Simulation summary

Compound & Space group & System & Functional & n(589 nm) with excitonic effects & lab value \\
\hline
γ-tellurium dioxide & - & uniaxial strain ε = -1.2% along [100] & HSE06+BSE & 2.417 & unstrained TeO2 (phase not stated): refractive index 2.26 (single crystal, at 630 nm, anomalous Bragg diffraction geometry) \\
InGa2AlO6 & R-3 & at 5 GPa & HSE06+BSE & 1.986 & - \\
H4PbNCl3 & No. 146 & shear strain of +1.12% between the [1-100] and [0001] directions & HSE06+BSE & 2.264 & - \\
Mg2BaO3 & No. 71 & - & G0W0+BSE & 1.979 & - \\
zinc-blende SiGe & - & at 3 gigapascals & HSE06+BSE & 4.499 & - \\
MgBaSe2 & No. 160 & - & HSE06+BSE & 2.770 & - \\
GeBiF5 & No. 15 & - & HSE06+BSE & 1.986 & - \\
4H-silicon carbide & - & +1.5% equibiaxial strain in (10-10) & HSE06+BSE & 2.714 & unstrained SiC (4H, P63mc): refractive index 2.712 \\